Computed values

MnFe5Sn2Ge2 [Cm], +3% uniaxial strain along [100], other dimensions held by PBE+rVV10L -> density of states within about 0.2 eV of the Fermi energy 0.594 states/eV per atom, spin polarization ratio near the Fermi energy -5.95 %, maximum spin magnetic moment on a single atom 2.224 Bohr magnetons